First-principles data

1. monoclinic (P21/c) HfO2 with Sr on 3.12% of the cation sites and compensating vacancies on 1.56% of the O sites, clamped to the polar phase's (111) plane at -1% biaxial strain, in its own lowest orientation, one quasi-random Hf31SrO63 cell: HSE06 on r2SCAN+rVV10 geometries (remark: not checked against measurements; the monoclinic phase is strongly distorted) total energy relative to the ferroelectric orthorhombic (Pca2_1) film 4.0 meV per formula unit
2. polar Pca2₁ Hf0.5Zr0.5O2 containing Y on 6.25% of cation sites together with compensating O-site vacancies on 1.56% of O sites, in-plane lattice fixed to the polar phase's (111) plane at +2% biaxial strain, most stable orientation of this phase, one Hf15Zr15Y2O63 special quasirandom structure: HSE06 on r2SCAN+rVV10 geometries (remark: not checked against measurements) total energy relative to the ferroelectric orthorhombic (Pca2_1) film 0.0 meV per formula unit
3. Si-doped polar orthorhombic Hf0.5Zr0.5O2 (Pca2₁) with Si on 6.25% of cation sites, in-plane lattice fixed to the polar phase's (111) plane at 0% biaxial strain, most stable orientation of this phase, one Hf15Zr15Si2O64 special quasirandom structure: r2SCAN meta-GGA (remark: not checked against measurements) total energy relative to the ferroelectric orthorhombic (Pca2_1) film 0.0 meV per formula unit
4. monoclinic (P21/c) ZrO2 with Sr on 3.12% of the cation sites and compensating vacancies on 1.56% of the O sites, clamped to the polar phase's (111) plane at +1% biaxial strain, in its own lowest orientation, one quasi-random Zr31SrO63 cell: r2SCAN meta-GGA (remark: not checked against measurements) total energy relative to the ferroelectric orthorhombic (Pca2_1) film 24.7 meV per formula unit
5. aluminum-doped ZrO2, monoclinic P21/c polymorph, 6.25% cation-site substitution, 1.56% of O sites vacant as compensation, in-plane lattice fixed to the polar phase's (111) plane at +2% biaxial strain, most stable orientation of this phase, one Zr30Al2O63 special quasirandom structure: r2SCAN meta-GGA (remark: not checked against measurements; the polar phase is strongly distorted) total energy relative to the ferroelectric orthorhombic (Pca2_1) film 10.6 meV per formula unit
6. scandium-doped Hf0.5Zr0.5O2, monoclinic P21/c polymorph, 6.25% cation-site substitution, 1.56% of O sites vacant as compensation, in-plane lattice fixed to the polar phase's (001) plane at 0% biaxial strain, most stable orientation of this phase, one Hf15Zr15Sc2O63 special quasirandom structure: r2SCAN+rVV10 (remark: not checked against measurements) total energy relative to the ferroelectric orthorhombic (Pca2_1) film -32.9 meV per formula unit
7. P42/nmc tetragonal Hf0.5Zr0.5O2, Mg on 3.12% of cation sites, compensating O vacancies on 1.56% of O sites, in-plane lattice fixed to the polar phase's (001) plane at 0% biaxial strain, most stable orientation of this phase, one Zr16Hf15MgO63 special quasirandom structure: DFT-LDA (remark: the same calculation in r2SCAN+rVV10 missed its lab check) total energy relative to the ferroelectric orthorhombic (Pca2_1) film 33.6 meV per formula unit
8. polar orthorhombic (Pca21) HfO2 with Ce on 6.25% of the cation sites, clamped to the polar phase's (111) plane at +2% biaxial strain, in its own lowest orientation, one quasi-random Hf30Ce2O64 cell: DFT-LDA (remark: not checked against measurements) total energy relative to the ferroelectric orthorhombic (Pca2_1) film 0.0 meV per formula unit
9. P42/nmc tetragonal HfO2, Mg on 3.12% of cation sites, compensating O vacancies on 1.56% of O sites, in-plane lattice fixed to the polar phase's (001) plane at +1% biaxial strain, most stable orientation of this phase, one Hf31MgO63 special quasirandom structure: HSE06 on r2SCAN+rVV10 geometries (remark: the same calculation in r2SCAN+rVV10 missed its lab check; the tetragonal cell is distorted, and is tetragonal only on average) total energy relative to the ferroelectric orthorhombic (Pca2_1) film 57.7 meV per formula unit
10. P42/nmc tetragonal ZrO2, Mg on 3.12% of cation sites, compensating O vacancies on 1.56% of O sites, in-plane lattice fixed to the polar phase's (111) plane at +3% biaxial strain, most stable orientation of this phase, one Zr31MgO63 special quasirandom structure: DFT-LDA (remark: the same calculation in r2SCAN+rVV10 missed its lab check; the polar phase is strongly distorted; the tetragonal cell is distorted, and is tetragonal only on average) total energy relative to the ferroelectric orthorhombic (Pca2_1) film -15.2 meV per formula unit
11. antipolar Pbca-ZrO2 with 6.25% of the host cations replaced by titanium, in-plane lattice fixed to the polar phase's (001) plane at +3% biaxial strain, most stable orientation of this phase, one Zr30Ti2O64 special quasirandom structure: DFT (PBEsol) (remark: not checked against measurements) total energy relative to the ferroelectric orthorhombic (Pca2_1) film -4.4 meV per formula unit
12. polar Pca2₁ ZrO2 containing Gd on 6.25% of cation sites together with compensating O-site vacancies on 1.56% of O sites, in-plane lattice fixed to the polar phase's (111) plane at +1% biaxial strain, most stable orientation of this phase, one Zr30Gd2O63 special quasirandom structure: r2SCAN+rVV10 (remark: not checked against measurements) total energy relative to the ferroelectric orthorhombic (Pca2_1) film 0.0 meV per formula unit